Calculated properties

| formula | space group | theory | remark | bulk over shear modulus | longitudinal sound speed [km/s] | transverse sound speed [km/s] | mean sound speed [km/s] | Debye temperature [K] | minimum lattice thermal conductivity [W/(m K)] |
|---|---|---|---|---|---|---|---|---|---|
| Cu2SiSeS2 | Imm2 | DFT-r2SCAN | - | 2.26 | 5.40 | 2.85 | 3.18 | 358 | 0.88 |
| Ca₂AgSn₅ | No. 121 | DFT-r2SCAN | metallic, and in good metals electrons carry most of the heat | 3.40 | 2.97 | 1.36 | 1.54 | 154 | 0.36 |
| LaRh₂SnGe | No. 129 | DFT-r2SCAN | metallic, and in good metals electrons carry most of the heat | 2.93 | 4.64 | 2.25 | 2.52 | 277 | 0.69 |
| ZrCoSn | No. 189 | DFT-r2SCAN | metallic, and in good metals electrons carry most of the heat | 1.81 | 5.38 | 3.04 | 3.38 | 386 | 0.94 |
| C₆H₈O₆ | No. 4 | r2SCAN+rVV10 | - | 1.98 | 4.47 | 2.46 | 2.74 | 411 | 1.3 |
| Bi₂NiTiO₆ | No. 14 | r2SCAN+U | - | 2.42 | 5.59 | 2.88 | 3.23 | 420 | 1.2 |
| Hf₂FeIr₉ | No. 123 | DFT-r2SCAN | metallic, and in good metals electrons carry most of the heat | 1.88 | 5.09 | 2.84 | 3.16 | 383 | 0.99 |
| Ti₅MoC₆ | No. 12 | DFT-r2SCAN | metallic, and in good metals electrons carry most of the heat | 1.36 | 9.99 | 6.09 | 6.73 | 926 | 2.6 |
| Cu₂InGa₃ | No. 115 | DFT-r2SCAN | metallic, and in good metals electrons carry most of the heat | 2.51 | 4.20 | 2.14 | 2.40 | 277 | 0.71 |
| VCrMn₂ | No. 123 | DFT-r2SCAN | metallic, and in good metals electrons carry most of the heat | 1.10 | 5.79 | 3.71 | 4.07 | 505 | 1.3 |
| Ca₃RuO₆ | No. 14 | DFT-r2SCAN | - | 2.25 | 7.03 | 3.71 | 4.15 | 531 | 1.5 |
| NiIr₅ | No. 59 | DFT-r2SCAN | metallic, and in good metals electrons carry most of the heat | 1.82 | 5.38 | 3.03 | 3.37 | 419 | 1.1 |